First-principles data

With r²SCAN, we obtain for O vacancy in the vicinity of the a-InGaZn4O7/a-HfO2 interface (1.0 Å into the amorphous HfO2 from interface 1, total charge +2, reaction: H in the O vacancy + H on a nearby anion → the vacancy + H2) (remark: one path at one site in one model; not checked against measurements) an activation energy of the forward reaction of 0.31 eV, a reverse activation energy of 0.13 eV and a ΔE_rxn of 0.19 eV. With r²SCAN, we obtain for an As dangling-bond centre with one As, one Ga and one In neighbour near the interface of Al2O3 and As-terminated In0.5Ga0.5As(001) (1.3 Å into the In0.5Ga0.5As from interface 1, the upper As-terminated (001) face of In0.5Ga0.5As against Al2O3, total charge 0, reaction: As-H → bare As + H in a nearby bond) (remark: one path at one site in one model; the bonds that change differ from those named; a higher saddle may be missing; not checked against measurements) an activation energy of the forward reaction of 1.09 eV and a reverse activation energy of 0.67 eV. Calculations on O vacancy in the vicinity of the a-InGaZnO4/a-Al2O3 interface (5.1 Å into the amorphous Al2O3 from interface 1, total charge +1, reaction: H in the O vacancy → the vacancy + H on a nearby anion) with HISS (remark: one path at one site in one model; not checked against measurements) yield an activation energy of the forward reaction of 2.58 eV, a reverse activation energy of 0.72 eV and a ΔE_rxn of 1.87 eV. Calculations on DB_Si (Ge2Si back-bond configuration) near the Si0.75Ge0.25(001)/SiO2/HfO2 interface (Si0.75Ge0.25 at the in-plane lattice constant of Si) (0.6 Å into the Si0.75Ge0.25 from interface 4, the lower (001) face of Si0.75Ge0.25 against SiO2, total charge 0, reaction: Si-H → H in one of that atom's back bonds) with RPBE (remark: one path at one site in one model; the same calculation in HSE06 missed its lab check) yield an activation energy of the forward reaction of 1.38 eV, a reverse activation energy of 0.21 eV and a ΔE_rxn of 1.17 eV. With HISS, we obtain for oxygen atom at a regular site near the amorphous Al2O3/amorphous InGa3Zn2O8 interface (0.4 Å into the amorphous Al2O3 from interface 2, total charge +1, reaction: O-H → H on another O, sought towards the channel's middle) (remark: one path at one site in one model; the start is hardly a minimum; not checked against measurements) an activation energy of the forward reaction of 0.02 eV and a ΔE_rxn of -0.94 eV. With HISS, we obtain for Si_2O≡Si dangling bond near the interface in Si(001)/SiO2/HfO2 (0.6 Å into the Si from interface 1, the upper (001) face of Si against SiO2, total charge 0, reaction: Si• + H2S → Si-SH + H) (remark: one path at one site in one model; the released atom ends up bonded, not free; more than one step, with one saddle converged; not checked against measurements) an activation energy of the forward reaction of 0.36 eV and a reverse activation energy of 1.40 eV. With LC-ωPBE, we obtain for an N dangling bond bonded to two Si, close to the interface of Si3N4 on polar Al0.25Ga0.75N faces (5.5 Å into the amorphous Si3N4 from interface 1, the metal face, (0001), of Al0.25Ga0.75N against Si3N4, total charge 0, reaction: N• + H2 → N-H + H) (remark: one path at one site in one model; an end point may not be fully relaxed; more than one step, with one saddle converged; not checked against measurements) an activation energy of the forward reaction of 0.11 eV. Calculations on the Si_3≡Si• defect near the interface of SiO2 on Si-strained Si0.75Ge0.25(001) (0.8 Å into the Si0.75Ge0.25 from interface 2, total charge 0, reaction: Si• + H2 → Si-H + H) with RPBE (remark: one path at one site in one model; the released atom ends up bonded, not free; an end point may not be fully relaxed; the same calculation in HSE06 missed its lab check) yield an activation energy of the forward reaction of 1.06 eV.